{"compound": "CsY10Ni8Bi8Te4", "space_group": "Pm", "method": "r2SCAN+rVV10", "formation energy from the elements [eV/atom]": -0.9}